Simulation summary

Ba3GeSe4 (space group #6) / r2SCAN+rVV10 / electric field gradient (EFG) Vzz at germanium nuclei: 4.22 ×10²¹ V/m² / EFG asymmetry parameter η at the Ge site: 0.89 / magnitude of e²qQ/h at the Ge site: 20.0 MHz / maximum germanium nuclear quadrupole resonance (NQR) frequency: 3.11 MHz
B3Be2KO7 (space group #31) / DFT (r2SCAN) / average partial charge on potassium by Bader partitioning: 0.89 e / average partial charge on beryllium by Bader partitioning: 1.76 e / average partial charge on boron by Bader partitioning: 2.43 e / average partial charge on oxygen by Bader partitioning: -1.67 e
La5O12Y3 (space group #24) / r2SCAN+SOC / valence-band spin splitting Δv: 0.00 meV / valence-band spin-splitting coefficient α: 0.05 eV Å / SOC-induced conduction-band spin splitting: 0.00 meV
AgLaS2SeSr (space group #63) / hybrid DFT (HSE06) / calculated bandgap: 2.61 eV
GaSe2 (space group #2) / r2SCAN+rVV10 / pressure coefficient of the band gap dE_g/dP: 13.2 meV/GPa / calculated volumetric deformation potential of the energy gap: -0.25 eV / calculated V(∂Eg^dir/∂V): -0.76 eV / bulk modulus: 19.2 GPa
BrI3Pb2 (space group #186) / r2SCAN+rVV10 / hole effective mass in the ab plane: 3.9 m_e / effective mass of holes in the c direction: 1.9 m_e
Cl8In3MnNa3 (space group #166) / r2SCAN+U+rVV10 / conduction-band effective mass parallel to the ab plane: 0.58 m_e / me*[001]: 0.78 m_e
Br2Cl2NbORb (space group #5) / r2SCAN+rVV10 / magnitude of e²qQ/h at the Nb site: 92.4 MHz / maximum niobium nuclear quadrupole resonance (NQR) frequency: 15.1 MHz / electric field gradient (EFG) Vzz at oxygen nuclei: -1.76 ×10²¹ V/m² / EFG asymmetry parameter η at the O site: 0.58 / magnitude of e²qQ/h at the O site: 1.09 MHz / maximum oxygen nuclear quadrupole resonance (NQR) frequency: 0.309 MHz
HfRuSn (space group #189) / DFT (r2SCAN) / elastic shear modulus: 62.1 GPa / Young's modulus (Y): 166 GPa / Poisson's ratio (μ): 0.34 / density: 12 g/cm³ / bulk modulus: 170 GPa / universal anisotropy index A^U: 1.1
pyrochlore neodymium zirconate / r2SCAN shifted to the HSE06 gap (remark: 4f levels left out) / long-wavelength refractive index: 2.03 / high-frequency dielectric constant: 4.11 / refractive index n (λ = 589 nm): 2.06 / constringence: 40 / optical absorption edge at 1 μm⁻¹ (direct transitions only): 5.80 eV / calculated absorption edge offset above Eg: 0.68 eV
GeO5Sr3 (space group #140) / DFT (r2SCAN) / shortest Ge–O bond length: 1.75 Å / shortest Sr–O bond length: 2.45 Å
MgSi (space group #63) / DFT (r2SCAN) / Si 3p contribution to N(EF) in states per eV per Si atom: 0.33